DFT results

Formula & Case & Functional & Remark & BE(F 1s) relative to E$_{vac}$ of the surface prior to adsorption (single-line experimental calibration) [eV] \\
\hline
hydroxylated ($\bar{1}$11) surface of monoclinic ZrO$_{2}$ with 4.5 bridging OH groups per nm² & F atom (bonded to Hf, and to Zr of the surface; one of 2 alike) of intact adsorbed HfF4, at a coverage of 0.75/nm² & PBEsol ΔSCF on r²SCAN+rVV10 geometries & its lab check passed, but had no case like this; a bond of the surface opens & 690.15 \\
AlN (0001) face with adsorbed fluorine (F/top-layer Al atomic ratio = 0.75) & surface F atom (bonded to Al, and to Mo of the adsorbate; 0.1 Å below the adsorbate-free surface's top heavy atom) beside intact adsorbed MoO2Cl2, at a coverage of 1.00/nm² & PBEsol ΔSCF on r²SCAN+rVV10 geometries & its lab check passed, but had no case like this; the slab has an unscreened polarization field; the slab's own field lowers the top's lines by roughly 0.55 eV against the substrate's; a bond of the surface opens & 691.72 \\
amorphous HfO2 with 6.7 OH per nm² & F atom (bonded to Si, and to Hf of the surface) of intact adsorbed SiF2, coverage 0.84 per nm² & r²SCAN ΔSCF on r²SCAN+rVV10 geometries & its lab check passed, but had no case like this; one small patch, and a learned potential made the glass & 690.38 \\
(100)-oriented Si$_{0.5}$Ge$_{0.5}$ with a bare surface (tilted dimers, p(2×2) superstructure) & F atom (bonded to Si of the surface; one of 2 alike) of reacted SF6 (split into F3S (on Ge), F (on Ge) and 2 × F (on Si)), at a coverage of 0.82/nm² & PBEsol ΔSCF on r²SCAN+rVV10 geometries & its lab check passed, but had no case like this; one random arrangement of the alloy; other products may be lower & 690.23 \\